Task: estimate the mBJ result for ScInTe2 (space group R-3m).
Answer: calculated mBJ band gap 0.00 eV